Computed values

PBEsol gives Al3O6Sc [Cm, no. 8] a ⟨d⟩ from the Sc site to its 5 NNs of 1.977 Å.